Within HSE06 ΔSCF on r²SCAN geometries, Cl on Te's site next to P on Te's site in zinc-blende CdTe in F-43m (charge 0, atom: P with 4 Cd at 2.47 to 2.53 Å, part of the defect) (remark: such values missed their lab check, which had only other elements) is found to have a P 2p core-level binding energy shift relative to substitutional P on the Te site in charge state -1 of 0.36 eV.